DFT results

With SG4, we obtain for Be2PbSiP4 (I-4) (cell parameters taken from Be2GeSiP4) a density of states within about 0.2 eV of the Fermi level of 0.037 states/eV per atom.